Calculated properties

crystal	symmetry	system	theory	remark	result
α-cristobalite SiO2 (101) with silanol number αOH = 4.9 nm⁻² (single silanols)	-	N atom (in a molecule with no bond to the surface; bonded to 2 C and Zr; one of 4 alike) of intact adsorbed Zr(NEtMe)4, coverage 0.61 per nm²	r2SCAN ΔSCF on r2SCAN+rVV10 geometries	its lab check passed, but had no case like this; at best metastable, as a reacted form is lower	binding energy Eb of the nitrogen 1s level with respect to the vacuum level of the surface without adsorbates (calibrated to one measured line) 402.93 eV
MgO	Fm-3m	Co on Mg's site, net spin 0 μB at charge +1 and 1 μB at charge 0, in a metastable form at charge 0	r2SCAN + one-dimensional multiphonon theory with HSE06 coupling	the spin is unsure; a lower electronic state was found; a real capture probably passes through an excited state; from an extrapolated curve; other routes probably dominate; such values missed their lab check badly, and real capture can be far faster	direct MPE electron capture cross section at 300 K (initial charge +1) 1.8e-21 cm²
V_O in a-In-W-O (In:W = 5:1)	-	mean over sites	DFT (r2SCAN)	a learned potential made the glass; not checked against measurements	smallest single-jump barrier for the vacancy to move, charge +2 0.63 eV
earliest intermediate in the solution-phase (aqueous) Si-Si bond cleavage of Si(SiH3)3-SiH3 (silicon cluster model) by NH2O⁻	-	3 further explicit waters, etchant at 1 mol/L, associative path; at this point: adduct	B3LYP-D4/C-PCM	-	Si–Si distance to the leaving group 2.346 Å; new Si–O bond length 1.934 Å; ∠(new bond, bond to LG) 95 °
reaction Ir(CH2CHCHCH2)(Cp)* → Ir(cyclo[CCHCHCHCH])(CH2CHCHCH2)* + H* on Ir(111) precovered with 1.9 (Cp) per nm²	-	1.61 nm² cell	RPBE//rev-vdW-DF2	the layer has a lower arrangement that the search missed; it binds differently on the clean surface	transition-state destabilisation relative to the clean surface, both energies referenced to the gas (positive = less stable) 0.27 eV
In-Ga-O in the amorphous phase (In:Ga at. ratio 2:1)	-	O atom (bonded to 1 In and 3 Ga; 3.34 Å from the defect) at an O vacancy (charge +2; the missing O was bonded to 3 In; nearest metals In at 1.8 Å, In at 2.1 Å, In at 2.5 Å, In at 3.3 Å and Ga at 3.3 Å)	DFT (r2SCAN)	such values missed their lab check; a learned potential made the glass; includes a lasting rearrangement of the glass	¹⁷O quadrupole coupling C_Q (eQV_zz/h) 2.51 MHz; quadrupolar asymmetry parameter ηQ 0.63
hydroxylated α-Al2O3(0001), with 5.1 terminal OH and 5.1 bridging OH per nm²	-	surface O atom (bonded to H, and to Si of the adsorbate; accepting an H bond from O, donating an H bond to O; 0.3 Å above the adsorbate-free surface's top heavy atom) beside reacted SiH2Cl2 (split into ClH3OSi (with OH from the slab, with no bond to the surface) and Cl (on Al)), coverage 0.73 per nm²	r2SCAN+rVV10	other products may be lower	O–H bond length 1.01 Å; O(surface)-Si(adsorbate) bond distance 1.64 Å; H···A contact length of the accepted hydrogen bond (D = O) 1.68 Å; r(H···O) as hydrogen-bond donor 1.56 Å
reaction MeCpH* → (MeCp)* + H* on Si-terminated HfSi(210) (axes b < c < a)	-	MeCpH: 1-methylcyclopentadiene	optB88-vdW//rev-vdW-DF2	not checked against measurements	reaction energy relative to isolated adsorbed species, without coadsorbate interactions -0.67 eV
Nb2N	P-31m	Pt on N's site, the lowest of the inequivalent sites, rich limits set by the pure elements or spontaneous vacancies, ignoring other compounds	RPBE on r2SCAN geometries	not checked against measurements	Pt impurity formation energy in the Nb-rich limit, referenced to bulk Pt 3.61 eV; Pt impurity formation energy in the N-rich limit, referenced to bulk Pt 6.05 eV
GaP	F-43m	interstitial Cu at the core of the pure-edge Lomer dislocation with Ga core atoms, Burgers vector 1/2⟨110⟩, line along ⟨110⟩, glide plane (001), core structure: 5/7 ring, one defect per 15.4 Å of line	DFT (r2SCAN)	not checked against measurements; the crystal between the cell's cores is strongly sheared	+1/0 charge-state transition energy in the bulk crystal, away from the dislocation, referenced to the bulk valence band edge 1.69 eV; 0/-1 charge-state transition energy in the bulk crystal, away from the dislocation, referenced to the bulk valence band edge 1.70 eV
amorphous InGaZnO_x (In/Ga/Zn molar ratio 1/1/2)	-	O atom (neighbours Ga at 1.93 Å (which has 3 O), Zn at 1.96 Å (4 O), In at 2.13 Å (5 O), Zn at 2.25 Å (5 O); 3.06 Å from the defect) at an O vacancy (charge 0; the missing O was bonded to 2 Ga and 1 Zn; nearest metals Ga at 1.5 Å, Ga at 1.7 Å, Zn at 2.0 Å, Zn at 3.5 Å and Ga at 3.6 Å)	r2SCAN with half a core hole	such values missed their lab check; a learned potential made the glass	O K-edge XAS onset shift vs. the same atom in the defect-free structure -0.72 eV; shift of the intensity-weighted mean energy of the O K-edge absorption vs. the same atom with the defect absent -0.04 eV
single Ni adatom on the Pt(100) surface	-	-	r2SCAN+rVV10	-	shortest distance to an Pt atom at the most stable adsorption site 2.45 Å; zad − z_top(clean) at the lowest-energy site 1.48 Å; net Bader charge at the lowest-energy adsorption site 0.50 e; magnitude of the adatom's Hirshfeld magnetic moment (spin only) at the lowest-energy site 1.32 μ_B